NaNb6Te8 (space group P-3) / r2SCAN+rVV10 / density 7.30 g/cm³ / energy above competing phases 9 meV/atom / cohesive energy 4.72 eV/atom / states at Fermi level 0.22 per eV per atom